Calculated properties

RbNbO₃ (R3m, rhombohedral)
functional: r2SCAN
E_form: -2.70 eV per atom